Calculated properties

r2SCAN predicts that the 121Sb Mössbauer spectrum of RhSbAs (P21/c) has a chemical isomer shift of antimony with respect to InSb of -0.26 mm/s, an electric quadrupole interaction parameter eQV_zz for antimony of 5.14 mm/s, a Vzz(Sb) of -11.7 ×10²¹ V/m² and an asymmetry parameter η of the Sb EFG tensor of 0.96.
r2SCAN+rVV10 predicts that the 121Sb Mössbauer spectrum of Ba2RhSb (Amm2) has a chemical isomer shift of antimony with respect to InSb of 1.46 mm/s, an electric quadrupole interaction parameter eQV_zz for antimony of 2.74 mm/s, a Vzz(Sb) of -6.24 ×10²¹ V/m² and an asymmetry parameter η of the Sb EFG tensor of 0.28.
r2SCAN gives the 121Sb Mössbauer resonance in Ba2Pd4SbAs3 (P-4m2, No. 115) a chemical isomer shift of antimony with respect to InSb of -0.57 mm/s, an electric quadrupole interaction parameter eQV_zz for antimony of 10.65 mm/s, a Vzz(Sb) of -24.3 ×10²¹ V/m² and an asymmetry parameter η of the Sb EFG tensor of 0.00.
r2SCAN predicts that the 121Sb Mössbauer resonance in Ca2Pd4SbAs3 (P-4m2, No. 115) has a chemical isomer shift of antimony with respect to InSb of -0.60 mm/s, an electric quadrupole interaction parameter eQV_zz for antimony of 7.50 mm/s, a Vzz(Sb) of -17.1 ×10²¹ V/m² and an asymmetry parameter η of the Sb EFG tensor of 0.00.